Crystal  Space group  Case  Method  Calculated band gap [eV]
VW3S7Se  P3m1  (0001) in-plane biaxial strain of +2.4%  LDA  0.00
ordered Mg0.5Cd0.5Te  P-4m2  uniaxial strain ε = -1.2% along [001]  PBE0@PBE  2.93